Formula; Space group; System; Method; Remark; V/N [Å³/atom]
trigonal Ga2TeSe; P3m1; uniaxial strain ε = +0.8% along [11-20]; MACE-MPA-0+D3(BJ) (machine-learned potential); -; 27.0
orthorhombic tungsten hafnium oxide WHfO4; Pmn2_1; -; CHGNet 0.3.0 (machine-learned potential); doubtful: it relaxed to a cell whose proportions differ from the given one's by over 8%; 12.6
cubic niobium aluminum arsenide Nb6AlAs; Pm-3; -; PET-MAD-S 1.6 (machine-learned potential); -; 17.3
monoclinic Co6BP; C2; -; GGA-PBE; -; 10.0